{"compound": "gas-phase dissociative ionization e⁻ + AlMe3(PH3) → AlMe3⁺ + PH3 + 2 e⁻", "method": "B2GP-PLYP-D3(BJ)//ωB97X-D3(BJ)", "remark": "not checked against measurements", "thermochemical threshold E_th(0 K) [eV]": 9.29}
{"compound": "gas-phase ion-pair formation e⁻ + WCl5(OEt) → WCl5⁻ + OEt⁺ (rearranged) + e⁻", "method": "PBE0-D3(BJ)//ωB97X-D3(BJ)", "remark": "not checked against measurements", "thermochemical threshold E_th(0 K) [eV]": 5.82}
{"compound": "gas-phase dissociative electron attachment e⁻ + SbH2(SiMe3) → SbH(SiMe3)⁻ + H", "method": "B2GP-PLYP-D3(BJ)//ωB97X-D3(BJ)", "remark": "not checked against measurements", "thermochemical threshold E_th(0 K) [eV]": 1.20}
{"compound": "gas-phase ion-pair formation e⁻ + BCl2(OtBu) → BCl(OtBu)⁺ + Cl⁻ + e⁻", "method": "PBE0-D3(BJ)//ωB97X-D3(BJ)", "remark": "not checked against measurements", "thermochemical threshold E_th(0 K) [eV]": 7.63}
{"compound": "the gas-phase dissociative ionization e⁻ + TeOBr → TeBr + O⁺ + 2 e⁻", "method": "B2GP-PLYP-D3(BJ)//ωB97X-D3(BJ)", "remark": "not checked against measurements", "thermochemical threshold E_th(0 K) [eV]": 17.11}
{"compound": "the gas-phase dissociative ionization e⁻ + GaH(OH) → GaH + OH⁺ + 2 e⁻", "method": "CCSD(T)//ωB97X-D3(BJ)", "remark": "not checked against measurements", "thermochemical threshold E_th(0 K) [eV]": 15.84}
{"compound": "gas-phase dissociative ionization e⁻ + MoCl4(NEt2) → MoCl4⁺ + NEt2 + 2 e⁻", "method": "ωB97M-V//ωB97X-D3(BJ)", "remark": "not checked against measurements", "thermochemical threshold E_th(0 K) [eV]": 10.72}
{"compound": "electron-attachment-induced fragmentation of vapor-phase PH(CF₃) into P(CF₃)⁻ and neutral H", "method": "B2GP-PLYP-D3(BJ)//ωB97X-D3(BJ)", "remark": "not checked against measurements", "thermochemical threshold E_th(0 K) [eV]": 1.44}
{"compound": "gas-phase ion-pair formation e⁻ + Hf(MeCp)2Me(OMe) → Hf(MeCp)2Me⁺ + OCH3⁻ + e⁻", "method": "r2SCAN-D4//ωB97X-D3(BJ)", "remark": "not checked against measurements", "thermochemical threshold E_th(0 K) [eV]": 8.58}
{"compound": "gas-phase ion-pair formation e⁻ + GaMe2(iPr) → GaMe(iPr)⁺ + CH3⁻ + e⁻", "method": "r2SCAN-D4//ωB97X-D3(BJ)", "remark": "not checked against measurements", "thermochemical threshold E_th(0 K) [eV]": 8.93}
{"compound": "gas-phase dissociative ionization e⁻ + GaCl2(OMe) → GaCl2 + OCH3⁺ (rearranged) + 2 e⁻", "method": "ωB97M-V//ωB97X-D3(BJ)", "remark": "not checked against measurements", "thermochemical threshold E_th(0 K) [eV]": 10.75}
{"compound": "electron-attachment-induced fragmentation of vapor-phase CrO(OH) into Cr(OH)⁻ and neutral O", "method": "r2SCAN-D4//ωB97X-D3(BJ)", "remark": "not checked against measurements", "thermochemical threshold E_th(0 K) [eV]": 5.09}
{"compound": "gas-phase dissociative electron attachment e⁻ + TiCl3(NHtBu) → TiCl3 + NHtBu⁻", "method": "r2SCAN-D4//ωB97X-D3(BJ)", "remark": "not checked against measurements", "thermochemical threshold E_th(0 K) [eV]": 2.80}
{"compound": "the gas-phase dissociative electron attachment e⁻ + C2F5CN → C2F5⁻ + CN", "system": "parent molecule: pentafluoropropionitrile", "method": "B2GP-PLYP-D3(BJ)//ωB97X-D3(BJ)", "remark": "not checked against measurements", "thermochemical threshold E_th(0 K) [eV]": 3.03}
{"compound": "Cl⁻ + NbFCl⁺ ion-pair channel of gas-phase NbFCl₂ under electron impact", "method": "CCSD(T)//ωB97X-D3(BJ)", "remark": "not checked against measurements", "thermochemical threshold E_th(0 K) [eV]": 9.01}
{"compound": "gas-phase dissociative electron attachment e⁻ + Ti(SiH3)(OMe)3 → Ti(OMe)3 + SiH3⁻", "method": "ωB97M-V//ωB97X-D3(BJ)", "remark": "not checked against measurements", "thermochemical threshold E_th(0 K) [eV]": 0.52}
{"compound": "the gas-phase dissociative ionization e⁻ + RhCp(CO)(NCMe) → Rh(CO)(NCMe) + Cp⁺ + 2 e⁻", "system": "NCMe: acetonitrile", "method": "ωB97M-V//ωB97X-D3(BJ)", "remark": "not checked against measurements", "thermochemical threshold E_th(0 K) [eV]": 11.20}
{"compound": "the gas-phase dissociative ionization e⁻ + AlH2Et → AlHEt + H⁺ + 2 e⁻", "method": "CCSD(T)//ωB97X-D3(BJ)", "remark": "not checked against measurements", "thermochemical threshold E_th(0 K) [eV]": 17.20}
{"compound": "gas-phase EI fragmentation pathway AuCl(NH₃) + e⁻ → [AuCl]⁺ + NH₃ + 2e⁻", "method": "B2GP-PLYP-D3(BJ)//ωB97X-D3(BJ)", "remark": "not checked against measurements", "thermochemical threshold E_th(0 K) [eV]": 12.42}
{"compound": "gas-phase ion-pair formation e⁻ + HfMeCl3 → HfMeCl2⁺ + Cl⁻ + e⁻", "method": "CCSD(T)//ωB97X-D3(BJ)", "remark": "not checked against measurements", "thermochemical threshold E_th(0 K) [eV]": 9.17}
{"compound": "non-resonant production of the Nb⁺/S⁻ ion pair by electron impact on gaseous NbS", "method": "B2GP-PLYP-D3(BJ)//ωB97X-D3(BJ)", "remark": "not checked against measurements; an atom's spin-orbit lowering may be too small", "thermochemical threshold E_th(0 K) [eV]": 10.23}
{"compound": "gas-phase dissociative ionization e⁻ + Hdmap → (CH3)2NCH2CHCH3⁺ (rearranged) + OH + 2 e⁻", "system": "parent molecule: 1-dimethylamino-2-propanol", "method": "CCSD(T)//ωB97X-D3(BJ)", "thermochemical threshold E_th(0 K) [eV]": 8.92}
{"compound": "gas-phase dissociative ionization e⁻ + TeMe(NCO) → TeMe⁺ + NCO + 2 e⁻", "method": "PBE0-D3(BJ)//ωB97X-D3(BJ)", "remark": "not checked against measurements", "thermochemical threshold E_th(0 K) [eV]": 10.89}
{"compound": "gas-phase dissociative ionization e⁻ + SiF3(NEt2) → SiF2(NEt2) + F⁺ + 2 e⁻", "method": "PBE0-D3(BJ)//ωB97X-D3(BJ)", "remark": "not checked against measurements", "thermochemical threshold E_th(0 K) [eV]": 24.15}
{"compound": "gas-phase ion-pair formation e⁻ + BCl2(NMe3) → BCl2⁻ + NMe3⁺ + e⁻", "method": "B2GP-PLYP-D3(BJ)//ωB97X-D3(BJ)", "remark": "not checked against measurements", "thermochemical threshold E_th(0 K) [eV]": 7.92}
{"compound": "the gas-phase dissociative electron attachment e⁻ + OsI → Os + I⁻", "method": "PBE0-D3(BJ)//ωB97X-D3(BJ)", "remark": "not checked against measurements; includes a large, rough spin-orbit shift", "thermochemical threshold E_th(0 K) [eV]": -0.39}
{"compound": "gas-phase DEA pathway of GeF₂(NH₂) with GeF₂⁻ as the ionic fragment and NH₂ as the neutral fragment", "method": "r2SCAN-D4//ωB97X-D3(BJ)", "remark": "not checked against measurements", "thermochemical threshold E_th(0 K) [eV]": 0.58}
{"compound": "non-resonant production of the Si⁺/I⁻ ion pair by electron impact on gaseous SiI", "method": "r2SCAN-D4//ωB97X-D3(BJ)", "remark": "not checked against measurements", "thermochemical threshold E_th(0 K) [eV]": 8.42}
{"compound": "gas-phase electron-impact dissociative ionization CoOI₂ + e⁻ → CoOI⁺ (rearranged) + I + 2e⁻", "method": "ωB97M-V//ωB97X-D3(BJ)", "remark": "not checked against measurements; includes a large, rough spin-orbit shift; a ground state's spin is unsure", "thermochemical threshold E_th(0 K) [eV]": 9.82}
{"compound": "H⁻ production by DEA to gas-phase NiHF with NiF as the neutral fragment", "method": "ωB97M-V//ωB97X-D3(BJ)", "remark": "not checked against measurements", "thermochemical threshold E_th(0 K) [eV]": 1.99}
{"compound": "gas-phase electron-impact dissociative ionization SnFI₃ + e⁻ → I⁺ + SnFI₂ + 2e⁻", "method": "CCSD(T)//ωB97X-D3(BJ)", "remark": "not checked against measurements", "thermochemical threshold E_th(0 K) [eV]": 12.58}
{"compound": "gas-phase dissociative electron attachment e⁻ + Ge(SiMe3)Cl3 → GeCl3 + SiMe3⁻", "method": "r2SCAN-D4//ωB97X-D3(BJ)", "remark": "not checked against measurements", "thermochemical threshold E_th(0 K) [eV]": 2.50}